Calculated properties

r²SCAN gives orthorhombic nickel aluminum silicide Ni8Al2Si in #65 a theoretical density of 7.69 g/cm³, an energy relative to competing phases of 10 meV/atom, an E_coh per atom of 4.91 eV per atom and a D(EF) of 0.56 per eV per atom.

r²SCAN predicts that a (001)-oriented tetragonal gallium aluminum antimonide GaAl2Sb3 surface in #119 has a surface energy γ of 0.72 J m⁻².

QSGW gives tetragonal AgCuGaAlTe4 in #82 a calculated band gap of 2.00 eV.

r²SCAN gives rhombohedral barium yttrium oxide Ba3Y4O9 in #146 a net magnetization of 0.00 μ_B/atom.

r2SCAN+rVV10 predicts that the V_S (q = 0) defect in triclinic Ca4Sc7HfZr4AsS23 in #1 has a M_tot(with vacancy) − M_tot(pristine) of 0.00 μ_B.

r2SCAN+rVV10 gives rhombohedral C4H2B3N3 in #160 a K0 of 133 GPa.

HSE06 predicts that rhombohedral BaLaScZrO6 in #146 has a V/N of 14.1 Å³ per atom.

r2SCAN+U predicts that InCrO3 in P21/c has a calculated band gap of 2.21 eV.